Computed values

r²SCAN+rVV10//rev-vdW-DF2 gives the reaction Ru(CH2CHCH2)2(cod)(g) + 3/2 CH3OH(g) → Ru(s) + 14/3 CH3CHCH2(g) + 3/2 CO(g) (cod: 1,5-cyclooctadiene) (remark: this method missed its lab check, putting depositions too far uphill) an electronic energy of reaction of 1.23 eV, a thermodynamic driving force as ΔG of reaction at 200 °C, each gas at 1 bar of -2.71 eV, a thermodynamic driving force as ΔG of reaction at 300 °C, each gas at 1 bar of -3.45 eV and a thermodynamic driving force as ΔG of reaction at 400 °C, each gas at 1 bar of -4.20 eV. PBEsol on HSE06 geometries predicts that interstitial N in wurtzite GaN (space group P63mc) (charge +1, spin 1, about Cs symmetry, nucleus: Ga with 4 N at 1.90 to 1.96 Å, 1.96 Å from the atom with the most spin) (remark: the isotropic part lacks core polarization) has a ⁶⁹Ga isotropic hyperfine coupling of 66.2 MHz and a ⁶⁹Ga anisotropic hyperfine parameter b (A∥ = a + 2b) of 12.5 MHz. ωB97M-V//ωB97X-D3(BJ) predicts that the gas-phase dissociative electron attachment e⁻ + InH3(SMe2) → InH2(SMe2)⁻ + H (remark: not checked against measurements) has a thermodynamic threshold (T = 0 K) of 2.05 eV. LAK on r²SCAN geometries predicts that a Zn atom (bonded to 4 O; 3.24 Å from the defect) at an O vacancy (charge 0; the missing O was bonded to 2 In and 2 Zn; nearest metals In at 1.4 Å, Zn at 2.1 Å, In at 2.7 Å, Zn at 3.2 Å and Zn at 3.3 Å) in amorphous In-Zn-O with In:Zn = 1:3 (remark: such values missed their lab check; a learned potential made the glass; includes a lasting rearrangement of the glass) has a ⁶⁷Zn C_Q of 15.4 MHz. rev-vdW-DF2//r²SCAN+rVV10 predicts that the etch step *Ge + *OH + HF(g) → *Ge-F + H2O(g) (HF turning OH into H2O; once the site has reacted with 1 HF) on bare rutile GeO2(110) (1.07 nm² cell) (remark: not checked against measurements; a better way to the gas may need less; sensitive to the slab's thickness) has an overall barrier including desorption (largest rise from any state to a later one) of 1.94 eV. harmonic transition-state theory on rev-vdW-DF2 predicts that breakdown of Rh(CH2CHCH2)3* into Rh(CH2CHCH2)2* and CH2CHCH2* on an Rh(111) surface carrying a preadsorbed O layer of 5.1 atoms per nm² (surface cell area 1.57 nm²) (remark: this method missed its lab check on clean surfaces' barriers; only an estimate, as no saddle converged; may be too fast, as any rise to the separated fragments isn't counted) has a log10 of the forward rate constant in s⁻¹ at 200 °C of 7.6, a log10 of the forward rate constant in s⁻¹ at 300 °C of 8.5 and a log10 of the forward rate constant in s⁻¹ at 400 °C of 9.1. ωB97M-V//r²SCAN+rVV10 gives the reaction N-H* + Mo(NtBu)2(NMe2)2 → N-Mo(NtBu)2(NMe2)* + HNMe2 (Mo(NtBu)2(NMe2)2 = bis(tert-butylimido)bis(dimethylamido)molybdenum) on AlN(0001) with 75% of the surface Al atoms bearing NH2 and 25% bearing NH3 (1.00 nm² supercell) (remark: r2SCAN+rVV10 missed its lab check on barriers; a lower path may exist; crowded by its periodic images; the polar slab has an unscreened field) an energy barrier with respect to the adsorbed state of 1.25 eV. r²SCAN molecular dynamics predicts that one impact of a neutral 30 eV Ar atom on (0001)-oriented graphite (incident along the normal, aimed at a point 0.1 Å from the highest C atom, on a line that passes 0.10 Å from C at the top and 1.36 Å from C at the top, slab at 0 K) (remark: one trajectory, not a mean) has an Ar projectile depth at deepest penetration (from the topmost host atom, positive downward) of -0.63 angstrom, a r_min(projectile–C) over the trajectory of 1.45 angstrom and a max. recoil KE of any C slab atom of 4.60 eV. RPBE + transition-state theory with a kT/h prefactor gives an ordinary Si-O bond in the near-interface region of a-SiO2 on a-InGaZnO4, model 2 (2.1 Å into the amorphous SiO2 from interface 1, total charge 0, reaction: Si-O + a free H atom → Si• + H-O) (remark: one path at one site in one model; an end point may not be fully relaxed; a higher saddle may be missing; more than one step, with one saddle converged; not checked against measurements) a log10 kf (kf in s⁻¹, ZPE-corrected) at 125 °C of 3.3 and a log10 kf (kf in s⁻¹, ZPE-corrected) at 400 °C of 7.5. B2GP-PLYP-D3(BJ)//ωB97X-D3(BJ) gives gaseous GaMe2Cl (name: chlorodimethylgallium) (remark: not checked against measurements) an adiabatic ionization energy of 9.36 eV, an adiabatic electron affinity of 0.39 eV and a first VDE of the corresponding monoanion of 1.42 eV. rev-vdW-DF2//r²SCAN+rVV10 gives AlCl3 adsorbed on bare rutile-phase TiO2(110) (molecular adsorption, coverage 0.87 nm⁻²) (remark: not checked against measurements; depends on the slab's thickness; counts from the monomer, though the vapour can be largely dimers) a ΔE_ads (negative means binding) of -2.24 eV. RPBE//rev-vdW-DF2 predicts that the elementary step Al(CH2CHCH2)(C2H5)* → Al(CH2CHCH2)* + C2H5* on IrAl(110) with mixed Al/Ir termination has a barrier height from the adsorbed reactant to the transition state of 1.08 eV. r²SCAN+rVV10 predicts that Y-doped polar orthorhombic Hf0.5Zr0.5O2 (Pca2₁) with Y on 12.5% of cation sites and charge-compensating vacancies on 3.12% of O sites (fully relaxed, one Hf14Zr14Y4O62 special quasirandom structure (SQS), single-domain, x_1 along the long axis and x_3 along P, with P referenced to fluorite) (remark: functionals disagree widely) has an e33 (clamped-ion) of 0.50 C/m2 and an ionic contribution to the piezoelectric coefficient e33 of -1.20 C/m2. transition-state theory on r²SCAN+rVV10 gives the etch step (*O)3SiF + HF(g) → (*O)2SiF2 + *OH (HF breaking the Si-O back bond) on amorphous SiO2 (4.1 OH/nm²) (initial bond lengths at one Si site: Si–F 1.58 Å, Si–O 1.60, 1.61, 1.63 Å, cell area 1.45 nm²) (remark: this method missed its lab check on barriers; one patch of a glass that a learned potential made; one site of one small amorphous model; the reference surface relaxed to a lower form; the surface is metastable, as it has a lower form) a log10 r (r in s⁻¹ per free site) from the gas phase at 1 Torr, 25 °C of -9.8, a log10 r (r in s⁻¹ per free site) from the gas phase at 1 Torr, 250 °C of -4.6, a log10 r (r in s⁻¹ per free site) from the gas phase at 1 Torr, 600 °C of -1.7, a log10 of the kinetic constant in s⁻¹ for the adsorbed molecule passing over the barrier at 25 °C of -7.3, a log10 of the kinetic constant in s⁻¹ for the adsorbed molecule passing over the barrier at 250 °C of 1.1 and a log10 of the kinetic constant in s⁻¹ for the adsorbed molecule passing over the barrier at 600 °C of 5.6. DFT (r2SCAN) predicts that F on O's site in wurtzite ZnO (space group P63mc) (charge +1) has a F off-centering distance d_off of 0.01 angstrom. r²SCAN + Boltzmann transport with a constant relaxation time predicts that La2PBr2 (space group P-3m1) (r2SCAN-optimized geometry) (remark: this method missed its lab check on Hall coefficients for a constant mean free path; without dispersion, so weakly bound layers or chains may lie too far apart; so anisotropic that a polycrystal's value can lie far from the mean; numerically unsure, as it hardly conducts in one direction) has a low-field ordinary Hall constant at 295 K for a field applied along the a direction (positive if hole-like) of -8.57 ×10⁻¹⁰ m³/C, an initial slope dρ_H/dB of the ordinary Hall resistivity at 295 K for B ∥ c (negative if electron-like) of -7.67 ×10⁻¹⁰ m³/C and a low-field ordinary Hall constant at 295 K, averaged over field directions (positive if hole-like) of -8.27 ×10⁻¹⁰ m³/C. r²SCAN on r²SCAN+rVV10 geometries predicts that a slab model of the orthorhombic Pca21 HfO2 (101) surface (free-standing, 8 cation layers) (biaxially strained by -1.5%, bare surfaces, polar axis [001], surface polarity assigned as cut) (remark: not checked against measurements; the film left that phase as it relaxed, and what it became depends on the search) has a (E_slab − N·E_bulk)/(2A), with E_bulk at the same strain as the slab of 1.979 J/m2, a ΔE vs. unstrained bulk m-phase (P21/c) of 633.1 meV per cation and a vacuum level of the positively polarized surface relative to the negatively polarized surface of 0.00 eV. ωB97X-D3(BJ) gives the transition state of the gas-phase ligand exchange MoO2Cl2 + SiH2Cl2 → MoH(O)2Cl + SiHCl3 (singlet path) a magnitude of the imaginary vibrational frequency of 114 1/cm, an additional inter-reactant Mo–Si bond distance of 3.12 angstrom, a Mayer bond order for the additional inter-reactant Mo-Si bond of 0.20 and a total Hirshfeld charge of the reactant 1 fragment of 0.02 e. PBEsol on r²SCAN+rVV10 geometries predicts that an unsupported 6-cation-layer ZrO2 (101) slab cleaved from the tetragonal P42/nmc phase (bare slab with 2 Al replacing Zr in the second cation layer and 1 oxygen vacancy per 45 Å² in-plane cell, indices in the 3.6 × 3.6 × 5.2 Å basis) (remark: not checked against measurements) has a reaction energy for Al doping from corundum with monoclinic ZrO2 as the by-product of 0.638 eV per Al and an E_vac offset change vs. undoped film (dopant-side face − far face) of -0.71 eV. HSE06 (relaxed in HSE06) gives O at an interstitial site in amorphous In-Ga-Zn oxide (In:Ga:Zn = 4:1:1 at. ratio) (peroxo site, q = 0 geometry: d(O–Zn) = 2.01 Å, d(O–In) = 2.21 and 2.65 Å, d(O′–In) = 2.20 and 2.26 Å) (remark: a learned potential made the glass; not checked against measurements, and a related check on crystals missed; one site in one model; includes a lasting rearrangement of the glass) a U_eff of -0.88 eV. r²SCAN-D4//ωB97X-D3(BJ) predicts that the ReO2F⁺ + F + 2e⁻ channel in electron ionization of gaseous ReO2F2 (remark: not checked against measurements) has a thermodynamic threshold (T = 0 K) of 14.46 eV. optB88-vdW//rev-vdW-DF2 predicts that the reaction CH2N* → HCN* + H* on Hf/N-terminated HfN(100) (remark: the same calculation in rev-vdW-DF2 missed its lab check; the program warned about an electronic state) has a barrier height from the adsorbed reactant to the transition state of 0.55 eV. ωB97M-V//ωB97X-D3(BJ) predicts that gaseous Mo(SiH3O)2Cl2 has a spin multiplicity of the ground state of 3. scalar-relativistic LDA predicts that a two-atom system of uncharged B and Y in free space (lowest state found, E(AB) − E(A) − E(B)) (remark: not checked against measurements) has an interaction energy ΔE_int at 0.125 Å of 9159.0 eV, an interaction energy ΔE_int at 0.15 Å of 6609.0 eV, an interaction energy ΔE_int at 0.2 Å of 3832.5 eV, an interaction energy ΔE_int at 0.25 Å of 2479.4 eV, an interaction energy ΔE_int at 0.3 Å of 1696.8 eV and an interaction energy ΔE_int at 0.35 Å of 1178.7 eV. transition-state theory on ωB97M(2)//PBE0-D3(BJ) predicts that the gas-phase reaction Si(NHMe)(NMe2)3 → SiH(NMe2)3 + HN=CH2 (remark: not checked against measurements) has a common logarithm of the unimolecular rate coefficient in the high-pressure limit (s⁻¹), 200 °C of -24.9, a common logarithm of the unimolecular rate coefficient in the high-pressure limit (s⁻¹), 300 °C of -18.3 and a common logarithm of the unimolecular rate coefficient in the high-pressure limit (s⁻¹), 400 °C of -13.8. r²SCAN+rVV10 gives wurtzite AlN co-doped with Li (4.17% of cation sites) and V (4.17% of cation sites) (fully relaxed, one Al44Li2V2N48 SQS, uniform switching through the layered hexagonal (P6_3/mmc) structure) a volume per cation site (TS) of 19.70 Å³, a c/a ratio in the transition-state geometry of 1.309 and a computed energy gap (at the transition state) of 0.60 eV. rev-vdW-DF2 gives the SiH2Cl2/TiSi(210) adsorption system (Si-terminated surface, crystal axes chosen so that b < c < a) (remark: this method missed its lab check) a binding energy to the surface (negative if bound) of -1.51 eV and a ΔE_form with HCl, SiH4 and H2 gases as the energy reference of -3.10 eV. DFT-PBEsol predicts that O-site N (N(O)) in bixbyite In2O3 (uncharged, spin magnetic moment 1 μB) has a nearest-neighbor N–In distance of 2.14 angstrom, a spring constant for stretching between nitrogen and the closest indium atom of 8.1 eV/Å², a N–In distance to the 2nd nearest In atom of 2.18 angstrom, a N–In stretching force constant for the 2nd nearest In atom of 6.6 eV/Å², a N–In distance (3rd nearest In atom) of 2.19 angstrom and a k_stretch(N–In) for the 3rd nearest In of 5.8 eV/Å². DFT (LDA) predicts that polar orthorhombic HfO2 with Ce substituting for 12.5% of the cations (fully relaxed, one Hf28Ce4O64 special quasirandom structure (SQS), single-domain, x_1 along the long axis and x_3 along P, with P referenced to fluorite) (remark: not checked against measurements) has a piezoelectric tensor component e33 of -1.60 C/m2, a piezoelectric tensor component e31 of -1.08 C/m2, a piezoelectric tensor component e32 of -1.24 C/m2, a piezoelectric tensor component e15 of -0.07 C/m2 and a piezoelectric tensor component e24 of 0.72 C/m2. PBEsol + Boltzmann transport with a constant relaxation time predicts that Ni2Zn3Si (space group Fd-3m) (r2SCAN-optimized geometry) (remark: the same calculation in r2SCAN missed its lab check on Hall coefficients for a constant mean free path) has an ordinary Hall coefficient for ωcτ ≪ 1 at 295 K (RH < 0 for electrons) of 1.80 ×10⁻¹⁰ m³/C. rev-vdW-DF2 predicts that Ni(cyclo[CCHCHCHCH])(CH2CHCH2) adsorbed on Si-terminated NiSi2(111) has a net atoms-in-molecules (AIM) charge of the adsorbate of -1.98 e, an adsorption-induced work function change at a coverage of one adsorbate per 1.15 nm² of -0.65 eV and a highest harmonic wavenumber of the adsorbate of 3142 1/cm. PBEsol on HSE06 geometries predicts that the model's only O atom bonded to three Hf and one Ge in the amorphous HfO2 in a stack of HfO2/Ge(001) stack (remark: atoms' shifts narrowly missed their lab check; one small model of the interface) has an O 1s binding energy shift in the initial-state approximation, relative to the average binding energy in the interior of the amorphous HfO2 of 0.82 eV.